Task: estimate the r2SCAN+U result for strontium cobalt vanadate (I41cd).
Answer: distance between the nearest vanadium and oxygen atoms 1.68 Å, distance between the nearest cobalt and oxygen atoms 2.04 Å and distance between the nearest strontium and oxygen atoms 2.61 Å

Task: estimate the DFT-r2SCAN result for chromium nitride (P63/mmc).
Answer: distance between the nearest chromium and nitrogen atoms 2.07 Å

Q: What does DFT-r2SCAN give for ZrNb2Ga (Cmcm)?
A: The unscreened Drude plasma frequency ħω_p is 4.17 eV, the smallest principal value of unscreened ħω_p is 2.73 eV, the lowest plasmon energy is 18.43 eV, the LSPR quality factor −ε′/ε″ (λ = 633 nm) is 0.15, the solar absorptance αs (opaque) is 38 % and the daylight transmission at 10 nm thickness is 22 %.

Task: estimate the DFT-r2SCAN result for Y4ScAg3 (Pmmm).
Answer: C11 89.5 GPa, C12 47.7 GPa, C13 45.9 GPa, C22 102 GPa, C23 32.9 GPa and C33 108 GPa